We ran GGA-PBE on ordered Sn1.5Ge1.5N4 [P-6] (under biaxial strain of +1% in the (0001) plane) and found that its effective mass of electrons is 0.13 m₀.
When CaTiO2Cl2 [Pmm2] is calculated with PBE+D3(BJ) (remark: doubtful), the effective mass of electrons is 1.05 m₀.
When ordered Cd0.25Zn0.75O [Cm] (+2% axial strain along [100] at fixed cross-section) is calculated with RPBE, the effective mass of electrons is 0.09 m₀.
We ran PBE+D3(BJ) on YLiF2I2 [R3m] and found that its effective mass of electrons is 2.83 m₀.
We ran GGA-PBEsol on Hf2PbBaO6 [P4/mmm] (remark: doubtful) and found that its effective mass of electrons is 0.84 m₀.
We ran GGA-PBE on ordered Hf0.5Zr0.5O2 [P2_1/m] (under biaxial strain of +2% in the (001) plane) and found that its effective mass of electrons is 0.89 m₀.
We ran GGA-PBEsol on LiAlHf2O6 [Pmm2] and found that its effective mass of electrons is 0.49 m₀.
We ran vdW-DF-C09 on MoSeTe [Pm] (under biaxial strain of +0.8% in the (001) plane) and found that its effective mass of electrons is 0.87 m₀.
We ran GGA-PBEsol on SnC [P3m1] and found that its effective mass of electrons is 0.09 m₀.
We ran rev-vdW-DF2 on SbBN2 [P-3m1] (+3% uniaxial strain parallel to [0001]) and found that its effective mass of electrons is 0.54 m₀.
When Zr2ScKO6 [Pmm2] is calculated with GGA-PBEsol, the effective mass of electrons is 0.71 m₀.
When ordered Sr0.5Ca0.5TiO3 [P4mm] (under biaxial strain of +2.4% in the (001) plane) is calculated with DFT-LDA, the effective mass of electrons is 0.57 m₀.
We ran GGA-PBE on WHfLi2O6 [R3] (+1.5% [0001]/[1-100] shear strain) (remark: doubtful) and found that its effective mass of electrons is 1.21 m₀.
When BaCaTi2O6 [P4/mmm] (-0.75% biaxial strain in the (001) plane) is calculated with GGA-PBEsol, the effective mass of electrons is 0.54 m₀.
We ran DFT-LDA on InAl2N3 [P-3m1] and found that its effective mass of electrons is 0.35 m₀.
We ran GGA-PBE on zinc-blende aluminum monophosphide [F-43m] (under biaxial strain of +1.6% in the (001) plane) and found that its effective mass of electrons is 0.35 m₀.
When PbBiFeTiO6 [Imm2] (-1% biaxial strain in the (100) plane) is calculated with GGA-PBEsol, the effective mass of electrons is 1.48 m₀.
When Zn4GeSi3N8 [P-4] (+1.6% biaxial strain in the (110) plane, other dimensions held) is calculated with DFT-LDA, the effective mass of electrons is 0.29 m₀.
When monoclinic indium digermanate (under biaxial strain of +3.6% in the (010) plane) is calculated with PBE+D3, the effective mass of electrons is 0.20 m₀.
We ran TPSS on TaLi2PO6 [R3] and found that its effective mass of electrons is 1.37 m₀.
When Si2GeO6 [C2] (-0.75% uniaxial strain parallel to [100]) is calculated with GGA-PBE, the effective mass of electrons is 0.54 m₀.
When chromium dichloride (CrCl2) [Pnn2] (under biaxial strain of -2.4% in the (001) plane) is calculated with GGA-PBEsol (remark: doubtful), the effective mass of electrons is 1.51 m₀.
When Al5P3Sb2 [R3m] is calculated with GGA-PBEsol (remark: doubtful: the gap is so narrow that the bands may be inverted), the effective mass of electrons is 0.34 m₀.
We ran r2SCAN meta-GGA on In2YLaO6 [P3m1] (P = 6 GPa) and found that its effective mass of electrons is 0.36 m₀.